Calculated properties

[rev-vdW-DF2] adsorbed ZnBr on Mo(110): d(Zn_ads–Mo_surf), shortest = 2.61 angstrom, d(Br_ads–Mo_surf), shortest = 2.66 angstrom, zinc–bromine bond length in the adsorbate = 2.54 angstrom